Calculated properties

Q: What does rSCAN give for InZnCuTi in Pmmm, orthorhombic?
A: The calculated energy band gap is 0.00 eV.

Task: estimate the DFT (PBEsol) result for Al9Nb2Ti in Fmmm, orthorhombic (P = 10 GPa).
Answer: lowest ω_opt(Γ) (< 0 if imaginary) 135.5 cm^-1

Task: estimate the r2SCAN+D3(BJ) result for W2Ti2S7Se in P3m1 (+1.5% biaxial strain in the (0001) plane).
Answer: calculated energy band gap 0.00 eV

Q: What does N12 give for TiPt2Ni in I-4m2?
A: The volume per atom is 13.8 A^3/atom.

Q: What does MACE-MPA-0+D3(BJ) (machine-learned potential) give for 1T-HfS2 in P-3m1, trigonal (+2% axial strain in the [1-100] direction)?
A: The volume per atom is 21.8 A^3/atom.

Task: estimate the DFT (PBEsol) result for Hg3SSe2 in P3m1, trigonal (-2.4% strain along the [11-20] axis, no transverse cell relaxation).
Answer: strain energy per atom 3.616 meV atom⁻¹ and axial stress under uniaxial loading (tensile positive) -1.777 GPa

Q: What does r2SCAN meta-GGA give for Ge3Si5 in R3m, rhombohedral (+1.6% strain along the [0001] axis, no transverse cell relaxation)?
A: The lowest ω_opt(Γ) (< 0 if imaginary) is 65.03 cm^-1.

Task: estimate the HSE06 hybrid DFT result for MoV in P4/nmm, tetragonal.
Answer: bulk modulus 247 GPa

Task: estimate the AM05 result for Nb3C2 in P4/mbm, tetragonal.
Answer: density of states N(E) averaged over approximately EF ± 0.4 eV 0.441 states/eV per atom

Task: estimate the r2SCAN meta-GGA result for Cd3PBrI2 in Pm, monoclinic.
Answer: calculated energy band gap 1.72 eV

Task: estimate the PBEsol+DMFT result for TiCuAl4 in P3m1.
Answer: calculated energy band gap 0.00 eV

Task: estimate the WC result for ZrNbB4 in Pmma (2 + 2 superlattice).
Answer: density of states N(E) averaged over approximately EF ± 0.4 eV 0.269 states/eV per atom

Task: estimate the PET-OMAD-S (machine-learned potential) result for In3NPAs in Imm2, orthorhombic.
Answer: bulk modulus 76 GPa

Q: What does optB88-vdW give for TlTi2 in I4/mmm, tetragonal?
A: The ΔHf is 0.02 eV per atom.

Q: What does DFT (PBEsol) give for FeRuBaS6 in P-6m2, hexagonal (remark: without LO-TO splitting)?
A: The top zone-centre optical mode is 432 cm^-1.

Task: estimate the HSE06 hybrid DFT result for In3Al2P3As2 in R3m (at 1.5 GPa).
Answer: lowest ω_opt(Γ) (< 0 if imaginary) 39.41 cm^-1